{"formula": "the aqueous conversion of [In(C3H5NO2S)(H2O)4]⁺ (distorted octahedral, singlet, ligand bound by 1 amine N and 1 thiol S) to [In(C3H5NO2S)(H2O)3]⁺ (octahedral, singlet, ligand bound by 1 amine N, 1 carboxyl O and 1 thiol S)", "case": "balanced by liquid water; ligand, in any protonation state: L-cysteinate", "xc": "LC-ωPBE-D3(BJ)/SMD//B3LYP-D4 with no outer waters", "remark": "not checked against measurements", "ΔG° at 25 °C [kJ/mol]": -14.7}
{"formula": "the aqueous conversion of [Ru(C2H5O7P2)(OH)(H2O)3]⁻ (octahedral, doublet, ligand bound by 2 phosphoryl O, protonated at alcohol O and phosphoryl O) to [Ru(C2H6O7P2)(OH)2(H2O)2]⁻ (octahedral, doublet, ligand bound by 2 phosphoryl O, protonated at alcohol O and phosphoryl O ×2)", "case": "balanced by liquid water; ligand, in any protonation state: 1-hydroxyethane-1,1-diphosphonate", "xc": "r²SCAN-D4/SMD//B3LYP-D4 with no outer waters", "remark": "not checked against measurements", "ΔG° at 25 °C [kJ/mol]": -2.6}
{"formula": "aqueous conversion of [CuF(H2O)5]⁺ (octahedral, doublet) to [CuF(H2O)4]⁺ (square pyramidal, doublet)", "case": "H₂O(l) used to balance the equation", "xc": "PBE0-D3(BJ)/SMD//B3LYP-D4 with no outer waters", "remark": "not checked against measurements", "ΔG° at 25 °C [kJ/mol]": -1.1}
{"formula": "aqueous conversion of [B(C2O4)(OH)(H2O)] (tetrahedral, singlet, ligand bound by 2 carboxyl O) to [B(C2HO4)(OH)2] (trigonal planar, singlet, ligand bound by 1 carboxyl O, protonated at carboxyl O)", "case": "balanced by liquid water; ligand, in any protonation state: oxalate", "xc": "r²SCAN-D4/SMD//B3LYP-D4 with no outer waters", "remark": "not checked against measurements", "ΔG° at 25 °C [kJ/mol]": 9.7}
{"formula": "aqueous conversion of [La(NO3)(H2O)7]²⁺ (dodecahedral, singlet, ligand bound by 1 O) to [La(NO3)(H2O)7]²⁺ (capped square antiprismatic, singlet, ligand bound by 2 O)", "case": "ligand, in any protonation state: nitrate", "xc": "ωB97M-V/SMD//B3LYP-D4 with 12 explicit outer waters and a learned potential's vibrations", "remark": "not checked against measurements; unsure by about 10 kJ/mol", "ΔG° at 25 °C [kJ/mol]": 18.0}
{"formula": "aqueous conversion of [B(HPO4)(OH)2]⁻ (trigonal planar, singlet, ligand bound by 1 phosphoryl O, protonated at phosphoryl O) to [B(HPO4)(OH)2(H2O)]⁻ (tetrahedral, singlet, ligand bound by 1 phosphoryl O, protonated at phosphoryl O)", "case": "balanced by liquid water; ligand, in any protonation state: phosphate", "xc": "ωB97M-V/SMD//B3LYP-D4 with no outer waters", "remark": "not checked against measurements", "ΔG° at 25 °C [kJ/mol]": 32.3}
{"formula": "aqueous conversion of [In(C5HF6O2)(H2O)4]²⁺ (octahedral, singlet, ligand bound by 2 carbonyl O) to [In(C5HF6O2)(H2O)6]²⁺ (square antiprismatic, singlet, ligand bound by 2 carbonyl O)", "case": "balanced by liquid water; ligand, in any protonation state: hexafluoroacetylacetonate", "xc": "r²SCAN-D4/SMD//B3LYP-D4 with no outer waters", "remark": "not checked against measurements", "ΔG° at 25 °C [kJ/mol]": 15.6}
{"formula": "the aqueous conversion of [Fe(NO3)2(H2O)4]⁺ (octahedral, sextet, ligand bound by 2 O) to [Fe(NO3)2(H2O)4]⁺ (dodecahedral, sextet, ligand bound by 4 O)", "case": "ligand, in any protonation state: nitrate", "xc": "PBE0-D3(BJ)/SMD//B3LYP-D4 with no outer waters", "remark": "not checked against measurements", "ΔG° at 25 °C [kJ/mol]": 11.5}
{"formula": "aqueous conversion of [Pb(NH2OH)(OH)(H2O)4]⁺ (distorted pentagonal pyramidal, singlet, ligand bound by 1 amine N, protonated at O on N) to [Pb(NH2OH)(OH)(H2O)]⁺ (trigonal pyramidal, singlet, ligand bound by 1 amine N, protonated at O on N)", "case": "balanced by liquid water; ligand, in any protonation state: hydroxylamine", "xc": "ωB97M-V/SMD//B3LYP-D4 with no outer waters", "remark": "not checked against measurements", "ΔG° at 25 °C [kJ/mol]": -25.3}
{"formula": "aqueous conversion of HP2O7³⁻ (singlet, protonated at phosphoryl O) to HP2O7³⁻ (singlet, closed by a hydrogen bond from an acidic OH to another of its oxygens, protonated at phosphoryl O)", "case": "ligand, in any protonation state: pyrophosphate", "xc": "ωB97M-V/SMD//B3LYP-D4 with 12 explicit outer waters and a learned potential's vibrations", "remark": "not checked against measurements; unsure by about 10 kJ/mol", "ΔG° at 25 °C [kJ/mol]": 7.0}
{"formula": "the aqueous conversion of [TaO(C2H4NO2)2(OH)(H2O)] (pentagonal bipyramidal, singlet, ligand bound by 2 amine N and 2 carboxyl O) to [TaO(C2H4NO2)(C2H5NO2)(OH)2] (octahedral, singlet, ligand bound by 1 amine N and 2 carboxyl O, protonated at amine N)", "case": "balanced by liquid water; ligand, in any protonation state: glycinate", "xc": "ωB97M-V/SMD//B3LYP-D4 with 12 explicit outer waters and a learned potential's vibrations", "remark": "not checked against measurements; unsure by about 10 kJ/mol", "ΔG° at 25 °C [kJ/mol]": 13.0}
{"formula": "aqueous conversion of [Cu(C2O4)2]³⁻ (T-shaped, singlet, ligand bound by 3 carboxyl O) to [Cu(C2O4)2]³⁻ (seesaw, singlet, ligand bound by 4 carboxyl O)", "case": "ligand, in any protonation state: oxalate", "xc": "ωB97M-V/SMD//B3LYP-D4 with 12 explicit outer waters and a learned potential's vibrations", "remark": "not checked against measurements; unsure by about 10 kJ/mol", "ΔG° at 25 °C [kJ/mol]": 22.0}
{"formula": "aqueous conversion of [Sc(SO4)(H2O)5]⁺ (pentagonal bipyramidal, singlet, ligand bound by 2 sulfuryl O) to [Sc(SO4)(H2O)7]⁺ (square antiprismatic, singlet, ligand bound by 1 sulfuryl O)", "case": "balanced by liquid water; ligand, in any protonation state: sulfate", "xc": "LC-ωPBE-D3(BJ)/SMD//B3LYP-D4 with no outer waters", "remark": "not checked against measurements", "ΔG° at 25 °C [kJ/mol]": 37.4}
{"formula": "aqueous conversion of [InBr(H2O)5]²⁺ (octahedral, singlet) to [InBr(H2O)6]²⁺ (pentagonal bipyramidal, singlet)", "case": "H₂O(l) used to balance the equation", "xc": "ωB97M-V/SMD//B3LYP-D4 with 12 explicit outer waters and a learned potential's vibrations", "remark": "not checked against measurements; unsure by about 10 kJ/mol", "ΔG° at 25 °C [kJ/mol]": 19.0}
{"formula": "aqueous conversion of [Cu(NH3)(H2O)4]²⁺ (square pyramidal, doublet) to [Cu(NH3)(H2O)3]²⁺ (square planar, doublet)", "case": "H₂O(l) used to balance the equation", "xc": "LC-ωPBE-D3(BJ)/SMD//B3LYP-D4 with no outer waters", "remark": "not checked against measurements", "ΔG° at 25 °C [kJ/mol]": 13.3}
{"formula": "aqueous conversion of [Ti(C3H4O3)(OH)2(H2O)2] (distorted octahedral, singlet, ligand bound by 1 alcohol O and 1 carboxyl O) to [Ti(C3H5O3)(OH)3] (trigonal bipyramidal, singlet, ligand bound by 1 alcohol OH and 1 carboxyl O, protonated at coordinated alcohol O)", "case": "balanced by liquid water; ligand, in any protonation state: L-lactate", "xc": "LC-ωPBE-D3(BJ)/SMD//B3LYP-D4 with no outer waters", "remark": "not checked against measurements", "ΔG° at 25 °C [kJ/mol]": 4.2}
{"formula": "the aqueous conversion of [Ga(C6H5O7)(OH)(H2O)2]⁻ (octahedral, singlet, ligand bound by 1 alcohol O and 2 carboxyl O, protonated at carboxyl O) to [Ga(C6H6O7)(OH)2]⁻ (tetrahedral, singlet, ligand bound by 1 alcohol O and 1 carboxyl O, protonated at carboxyl O ×2)", "case": "balanced by liquid water; ligand, in any protonation state: citrate", "xc": "r²SCAN-D4/SMD//B3LYP-D4 with no outer waters", "remark": "not checked against measurements", "ΔG° at 25 °C [kJ/mol]": 15.7}
{"formula": "aqueous conversion of [Cu(C2H3O3)(H2O)4]⁺ (octahedral, doublet, ligand bound by 1 alcohol OH and 1 carboxyl O, protonated at coordinated alcohol O) to [Cu(C2H3O3)(H2O)3]⁺ (square pyramidal, doublet, ligand bound by 1 alcohol OH and 1 carboxyl O, protonated at coordinated alcohol O)", "case": "balanced by liquid water; ligand, in any protonation state: glycolate", "xc": "LC-ωPBE-D3(BJ)/SMD//B3LYP-D4 with no outer waters", "remark": "not checked against measurements", "ΔG° at 25 °C [kJ/mol]": -5.7}
{"formula": "aqueous conversion of [SnCl2(OH)]⁻ (trigonal pyramidal, singlet) to [SnCl2(OH)(H2O)]⁻ (seesaw, singlet)", "case": "H₂O(l) used to balance the equation", "xc": "PBE0-D3(BJ)/SMD//B3LYP-D4 with no outer waters", "remark": "not checked against measurements", "ΔG° at 25 °C [kJ/mol]": 35.8}
{"formula": "aqueous conversion of [LaF(OH)(H2O)6]⁺ (distorted dodecahedral, singlet) to [LaF(OH)(H2O)2]⁺ (tetrahedral, singlet)", "case": "H₂O(l) used to balance the equation", "xc": "ωB97M-V/SMD//B3LYP-D4 with no outer waters", "remark": "not checked against measurements", "ΔG° at 25 °C [kJ/mol]": -4.9}
{"formula": "aqueous conversion of [In(C3H4N2)2(H2O)4]³⁺ (octahedral, singlet, ligand bound by 2 ring N, protonated at ring N ×2) to [In(C3H4N2)2(H2O)5]³⁺ (pentagonal bipyramidal, singlet, ligand bound by 2 ring N, protonated at ring N ×2)", "case": "balanced by liquid water; ligand, in any protonation state: pyrazole", "xc": "LC-ωPBE-D3(BJ)/SMD//B3LYP-D4 with no outer waters", "remark": "not checked against measurements", "ΔG° at 25 °C [kJ/mol]": 21.7}
{"formula": "aqueous conversion of [In(C6H4O2)2(H2O)2]⁻ (octahedral, singlet, ligand bound by 4 phenolic O) to [In(C6H4O2)(C6H5O2)(OH)(H2O)2]⁻ (octahedral, singlet, ligand bound by 3 phenolic O, protonated at phenolic O)", "case": "balanced by liquid water; ligand, in any protonation state: catecholate", "xc": "PBE0-D3(BJ)/SMD//B3LYP-D4 with no outer waters", "remark": "not checked against measurements", "ΔG° at 25 °C [kJ/mol]": 22.1}
{"formula": "the aqueous conversion of [Co(C4H3O6)(H2O)3]⁻ (octahedral, quartet, ligand bound by 1 alcohol O, 1 alcohol OH and 1 carboxyl O, protonated at coordinated alcohol O) to [Co(C4H4O6)(OH)(H2O)4]⁻ (octahedral, quartet, ligand bound by 1 carboxyl O, protonated at alcohol O ×2)", "case": "balanced by liquid water; ligand, in any protonation state: L-tartrate", "xc": "ωB97M-V/SMD//B3LYP-D4 with no outer waters", "remark": "not checked against measurements", "ΔG° at 25 °C [kJ/mol]": 22.1}
{"formula": "aqueous conversion of [Hf(C6H4O2)(OH)2(H2O)2] (octahedral, singlet, ligand bound by 2 phenolic O) to [Hf(C6H5O2)(OH)3(H2O)2] (octahedral, singlet, ligand bound by 1 phenolic O, protonated at phenolic O)", "case": "balanced by liquid water; ligand, in any protonation state: catecholate", "xc": "ωB97M-V/SMD//B3LYP-D4 with 12 explicit outer waters and a learned potential's vibrations", "remark": "not checked against measurements; unsure by about 10 kJ/mol", "ΔG° at 25 °C [kJ/mol]": 12.0}
{"formula": "aqueous conversion of [Ti(C4H3O5)(OH)(H2O)2] (distorted octahedral, singlet, ligand bound by 1 alcohol O and 2 carboxyl O) to [Ti(C4H4O5)(OH)2(H2O)] (trigonal bipyramidal, singlet, ligand bound by 1 alcohol O and 1 carboxyl O, protonated at carboxyl O)", "case": "balanced by liquid water; ligand, in any protonation state: L-malate", "xc": "PBE0-D3(BJ)/SMD//B3LYP-D4 with no outer waters", "remark": "not checked against measurements", "ΔG° at 25 °C [kJ/mol]": 9.7}
{"formula": "aqueous conversion of [Zn(OH)2(H2O)3] (distorted trigonal bipyramidal, singlet) to [Zn(OH)2(H2O)] (T-shaped, singlet)", "case": "H₂O(l) used to balance the equation", "xc": "r²SCAN-D4/SMD//B3LYP-D4 with no outer waters", "remark": "not checked against measurements", "ΔG° at 25 °C [kJ/mol]": 10.8}
{"formula": "aqueous conversion of [Co(H3SiO4)2(H2O)4] (octahedral, quartet, ligand bound by 2 O, protonated at O ×6) to [Co(H3SiO4)2(H2O)3] (trigonal bipyramidal, quartet, ligand bound by 2 O, protonated at O ×6)", "case": "balanced by liquid water; ligand, in any protonation state: silicate", "xc": "r²SCAN-D4/SMD//B3LYP-D4 with no outer waters", "remark": "not checked against measurements", "ΔG° at 25 °C [kJ/mol]": 2.6}
{"formula": "aqueous conversion of [HfF(H2O)7]³⁺ (dodecahedral, singlet) to [HfF(H2O)6]³⁺ (pentagonal bipyramidal, singlet)", "case": "H₂O(l) used to balance the equation", "xc": "LC-ωPBE-D3(BJ)/SMD//B3LYP-D4 with no outer waters", "remark": "not checked against measurements", "ΔG° at 25 °C [kJ/mol]": 7.4}
{"formula": "aqueous conversion of [Hg(NH3)2(H2O)3]²⁺ (trigonal bipyramidal, singlet) to [Hg(NH3)2(H2O)2]²⁺ (seesaw, singlet)", "case": "H₂O(l) used to balance the equation", "xc": "PBE0-D3(BJ)/SMD//B3LYP-D4 with no outer waters", "remark": "not checked against measurements", "ΔG° at 25 °C [kJ/mol]": -7.8}
{"formula": "the aqueous conversion of [Cu(C2H3N3)(H2O)5]²⁺ (octahedral, doublet, ligand bound by 1 ring N, protonated at ring N) to [Cu(C2H3N3)(H2O)3]²⁺ (square planar, doublet, ligand bound by 1 ring N, protonated at ring N)", "case": "balanced by liquid water; ligand, in any protonation state: 1,2,3-triazole", "xc": "PBE0-D3(BJ)/SMD//B3LYP-D4 with no outer waters", "remark": "not checked against measurements", "ΔG° at 25 °C [kJ/mol]": 22.9}
{"formula": "aqueous conversion of [Hf(C3H4O3)(OH)2(H2O)3] (pentagonal bipyramidal, singlet, ligand bound by 1 alcohol O and 1 carboxyl O) to [Hf(C3H4O3)(OH)2(H2O)2] (octahedral, singlet, ligand bound by 1 alcohol O and 1 carboxyl O)", "case": "balanced by liquid water; ligand, in any protonation state: L-lactate", "xc": "ωB97M-V/SMD//B3LYP-D4 with no outer waters", "remark": "not checked against measurements", "ΔG° at 25 °C [kJ/mol]": -12.9}
{"formula": "aqueous conversion of [Hf(NO3)(OH)3(H2O)3] (capped octahedral, singlet, ligand bound by 1 O) to [Hf(NO3)(OH)3(H2O)2] (octahedral, singlet, ligand bound by 1 O)", "case": "balanced by liquid water; ligand, in any protonation state: nitrate", "xc": "LC-ωPBE-D3(BJ)/SMD//B3LYP-D4 with no outer waters", "remark": "not checked against measurements", "ΔG° at 25 °C [kJ/mol]": -26.4}